Calculated properties

HSE06 predicts that an interstitial Cd atom in diamond cubic Si in Fd-3m (charge +1, spin 1/2, about Td symmetry, nucleus: Si with 4 Si at 2.34 to 2.35 Å, 4.88 Å from the atom with the most spin, mean of 4 alike) (remark: this charge is never the stable one; probably depends on the cell's size; the isotropic part lacks core polarization) has an isotropic ²⁹Si hyperfine parameter A_iso of -67.9 MHz and a ²⁹Si dipolar hyperfine coupling T (A∥ = a_iso + 2T) of -4.41 MHz. PBEsol on HSE06 geometries predicts that a B substitutional on Si next to an interstitial H atom in 4H-SiC in P63mc (4H polytype, charge -1, spin 1/2, on the hexagonal site of Si, about C3v symmetry, nucleus: Si with 4 C at 1.88 to 1.89 Å, 4.77 Å from the atom with the most spin, mean of 3 alike) (remark: the isotropic part lacks core polarization) has an isotropic ²⁹Si hyperfine parameter A_iso of -12.3 MHz and a ²⁹Si dipolar hyperfine coupling T (A∥ = a_iso + 2T) of 0.07 MHz. PBEsol on HSE06 geometries predicts that a vanadium substitutional on Si in α-quartz SiO2 in P3221 (charge -1, spin 1, about C2 symmetry, nucleus: Si with 4 O at 1.61 to 1.62 Å, 4.39 Å from the atom with the most spin, mean of 2 alike) (remark: the isotropic part lacks core polarization) has an isotropic ²⁹Si hyperfine parameter A_iso of -0.38 MHz and a ²⁹Si dipolar hyperfine coupling T (A∥ = a_iso + 2T) of -0.18 MHz. DD-PBE0 on HSE06 geometries gives a Hf vacancy defect in hafnon (HfSiO4) (charge +1, spin 1/2, about C1 symmetry, nucleus: Si with 4 O at 1.62 to 1.63 Å, 3.43 Å from the atom with the most spin) (remark: the state is in doubt; the isotropic part lacks core polarization) an isotropic ²⁹Si hyperfine parameter A_iso of 1.46 MHz and a ²⁹Si dipolar hyperfine coupling T (A∥ = a_iso + 2T) of -0.37 MHz. HSE06 gives a P substitutional on Si next to a N vacancy defect in beta-Si3N4 (charge -3, spin 1/2, on the N site with 3 Si at a mean 1.74 Å, about Cs symmetry, nucleus: Si with 4 N at 1.72 to 1.74 Å, 4.52 Å from the atom with the most spin, mean of 2 alike) (remark: its atoms moved far from the named sites; the isotropic part lacks core polarization) an isotropic ²⁹Si hyperfine parameter A_iso of -15.4 MHz and a ²⁹Si dipolar hyperfine coupling T (A∥ = a_iso + 2T) of -1.12 MHz. DD-PBE0 on HSE06 geometries gives O on the N site next to an interstitial H atom in sinoite (Si2N2O) (charge +1, spin 1/2, about C1 symmetry, nucleus: Si with 1 O at 1.62 Å and 3 N at 1.72 to 1.73 Å, 2.85 Å from the atom with the most spin) (remark: this charge is never the stable one; the isotropic part lacks core polarization) an isotropic ²⁹Si hyperfine parameter A_iso of -1.18 MHz and a ²⁹Si dipolar hyperfine coupling T (A∥ = a_iso + 2T) of -0.54 MHz.